Computed values

## NiTa3S6 (P6322, No. 182), Ni(Ta)^{0} center (site 2 of 2), 40 atoms per supercell
HSE06 results
density of states within about 0.4 eV of the Fermi level: 0.221 states/eV per atom
spin polarisation near the Fermi level: 4.44 %
net spin moment of the cell: 6.612 μB
largest spin moment on one atom: 1.453 μB

## Fe2Y2CSi2 (C2/m, No. 12), Y(Fe)^{0} center, 28 atoms per supercell
HSE12 results
density of states within about 0.4 eV of the Fermi level: 0.270 states/eV per atom

## PtNbS2Se2 (Cm, No. 8)
r2SCAN+D3(BJ) results
density of states within about 0.4 eV of the Fermi level: 0.477 states/eV per atom

## AlIn4N2As3 (Cm, No. 8), Sn(In) center (next to 4 As), 1 of 12 replaced
PBEsol results
density of states within about 0.4 eV of the Fermi level: 0.133 states/eV per atom

## MoFeGa (P-62m)
PBEsol results
remark: doubtful: the average over energy may be far from the value at the Fermi level itself, and can even change the other way
density of states within about 0.4 eV of the Fermi level: 0.566 states/eV per atom

## Ti5Ge (C2/m, No. 12), Ta(Ti) center (site 1 of 3), 1 of 30 replaced
r2SCAN results
density of states within about 0.4 eV of the Fermi level: 1.122 states/eV per atom

## Pd6CoFe (P4/mmm, No. 123)
r2SCAN results
density of states within about 0.4 eV of the Fermi level: 0.819 states/eV per atom
spin polarisation near the Fermi level: -46.86 %
largest spin moment on one atom: 3.508 μB

## Pt2La3Si4 (C2/m, No. 12), V(La)^{0} center (site 1 of 2), 27 atoms per supercell
AM05 results
density of states within about 0.4 eV of the Fermi level: 0.607 states/eV per atom